Q: What does r2SCAN with semicore states give for an O atom (bonded to 3 Ga at 1.85 to 2.06 Å) (the higher in coupling of 2 such) in amorphous Ga-Zn oxide (Ga:Zn = 5:1) (defect-free, quenched sample 6) (remark: such values missed their lab check; a learned potential made the glass)?
A: The ¹⁷O quadrupolar coupling constant C_Q is 5.96 MHz.

Q: What does DFT-r2SCAN give for P63mc 4H-SiC with 1.56% substitution of Si by Mn (7.6×10²⁰ cm⁻³) (neutral dopant in a periodic supercell, quasi-cubic site with 4 C neighbors, undoped r2SCAN lattice parameters, 3m site symmetry, without SOC) (remark: not checked against measurements; another form is close in energy, and other methods may prefer it; one dopant per cell can't show mixed charge states)?
A: The number of delocalized host-band carriers per dopant atom is 0.00.

Task: estimate the DFT-PBEsol result for the band of the torsion of OH bonded to Hf (one mode per cell) at the reacting site after the step O-Hf(NEtMe)(OH)2* + H2O → O-Hf(OH)3* + HNEtMe (earlier: Hf(NEtMe)4 binds at O-H and loses NEtMe as HNEtMe, then H2O replaces the grafted group's NEtMe with OH, releasing HNEtMe (twice)) on α-cristobalite SiO2(101) surface with 4.9 single silanol groups per nm² (slab model with a cell area of 1.6 nm²) (remark: not checked against measurements; the product may have lower forms; less sure, as it couples to atoms that were held).
Answer: out-of-plane IR intensity per cell 15 km/mol

Q: What does DD-PBE0 on HSE06 geometries give for the gallium–vacancy complex (Ga_Ge–V_Ge) in diamond-cubic Ge (space group Fd-3m, no. 227) (at the measured lattice, charge -2, spin 1/2, about Cs symmetry, nucleus: Ge with 4 Ge at 2.45 to 2.48 Å, 4.29 Å from the atom with the most spin, mean of 2 alike) (remark: probably depends on the cell's size; sensitive to the k-mesh; the isotropic part lacks core polarization)?
A: The isotropic component of the germanium-73 hyperfine tensor is -3.77 MHz and the anisotropic ⁷³Ge hyperfine coupling constant b (A∥ = a + 2b) is -1.17 MHz.

Task: estimate the HISS result for O on N's site with added H near the interface of Al2O3 on GaN(0001) (depth 4.1 Å in the GaN, Ga-polar (0001) face against Al2O3, interface 1) (remark: one site in one model; the passivant doesn't stay bonded at the defect; not checked against measurements).
Answer: energy released on binding a free H atom with the Fermi level at the bottom of the GaN conduction band 1.97 eV

Q: What does r2SCAN+rVV10 give for the reaction O-H* + SiH3(NiPr2) → O-SiH3* + HNiPr2 (first ligand exchange) on 4H-SiC(0001), with one OH on each top Si atom (0.98 nm² cell) (remark: not checked against measurements; on the hexagonally stacked one of this polytype's two terraces)?
A: The E_ads before reaction (negative = bound) is -0.52 eV and the reaction energy ΔE, separated reactants → separated products is -0.60 eV.

Q: What does DD-PBE0 on HSE06 geometries give for the calcium–vacancy complex (Ca_Al–V_N) in wurtzite AlN (charge +1, spin 1/2, about Cs symmetry, nucleus: Al with 4 N at 1.87 to 1.93 Å, 2.97 Å from the atom with the most spin, mean of 2 alike)?
A: The net unpaired spin inside the atomic Voronoi polyhedron is 0.003 electrons.

Task: estimate the one-shot HSE06 on r2SCAN+rVV10 orbitals and geometries result for a free-standing (110) film of 4 cation layers cut from rutile (P42/mnm) SnO2 (2×1 cell, with 1 × (O replaced by 2 F) on each face per 43 Å² cell) (remark: not checked against measurements).
Answer: surface energy (mean of both faces, relative to the crystal and free HF and H2O at 0 K) 0.5 J/m^2, ΔEf with respect to the bulk rutile (P42/mnm) phase and free HF and H2O at 0 K 161.2 meV per cation, ΔE_rxn per O exchanged for 2 F (clean-slab reference, HF consumed, H2O formed, negative if favored) -1.971 eV and change in ionization potential relative to the bare film (from the bulk VBM, averaged over both surfaces) 0.80 eV

Task: estimate the r2SCAN ΔSCF result for an O atom (neighbours Ga at 1.89 Å (which has 5 O), Zn at 1.96 Å (3 O), Zn at 1.97 Å (4 O), Zn at 2.02 Å (4 O); 2.76 Å from the defect) at an O vacancy holding one H (charge +1; as H on metal; the missing O was bonded to 1 Ga and 2 Zn; nearest metals Ga at 1.7 Å, Zn at 1.9 Å, Zn at 3.3 Å, Zn at 3.3 Å and Ga at 3.3 Å) in amorphous Ga-Zn-O with Ga:Zn = 1:2 (remark: not checked against measurements; a learned potential made the glass; without the cell's charged background, about 0.2 eV higher per unit of positive charge).
Answer: XPS chemical shift ΔEb of the O 1s level relative to its mean in the defect-free film 0.06 eV

Q: What does DFT-r2SCAN give for an In atom (bonded to 6 O; 3.65 Å from the defect) at interstitial H (charge -1; as a hydroxyl; nearest metals Ga at 2.4 Å, In at 2.8 Å, Zn at 2.9 Å, Zn at 3.0 Å and Ga at 3.6 Å) in amorphous In-Ga-Zn oxide (In:Ga:Zn = 3:2:1) (remark: not checked against measurements; a learned potential made the glass; it may ionize in a larger cell; metals trap two of the electrons, and in HSE06 such forms are almost never as stable as charge +1; includes a lasting rearrangement of the glass; without the cell's charged background, about 0.2 eV higher per unit of positive charge; with the core hole its sign may differ)?
A: The initial-state contribution to the In 1s binding energy shift from the average over In atoms in the defect-free film is 0.16 eV and the change in the atom's initial-state In 1s binding energy on introducing the defect is 0.19 eV.

Task: estimate the r2SCAN+rVV10//rev-vdW-DF2 result for the reaction SiHCl3* → SiHCl2* + Cl* on Si-terminated MnP-type RhSi(011) (axes b < a < c) precovered with 3.8 CH2CHCH2 per nm² (1.58 nm² cell) (remark: the same calculation in rev-vdW-DF2 missed its lab check on clean surfaces' barriers; the layer has a lower arrangement that the search missed; the layer rearranges into a higher form than its reference, and a lower one may exist; any barrier to entering the layer is left out; the saddle is mainly another motion than the bond's breaking; further bonds break past the saddle).
Answer: saddle-point energy with respect to the gaseous reactant 0.06 eV

Q: What does B2GP-PLYP-D3(BJ)//ωB97X-D3(BJ) give for the gas-phase dissociative electron attachment e⁻ + SiCl3(hfac) → SiCl2(hfac) + Cl⁻ (hfac: hexafluoroacetylacetonato) (remark: not checked against measurements)?
A: The thermodynamic threshold energy at 0 K is -1.04 eV.